First-principles data

Calculations on V(Y)^{×} (site 1 of 2) in Y3Sc4N7 (#12) (42-atom supercell, referenced to the pure elements) with PBEsol yield a ΔE_f of 8.6 eV.